Task: estimate the r2SCAN shifted to the HSE06 gap result for Li3Ca2IrO6 (No. 12).
Answer: refractive index at 589 nm (at 36° from a) 0.83, refractive index at 589 nm (at 44° from b) 1.36 and refractive index at 589 nm (at 46° from b) 1.67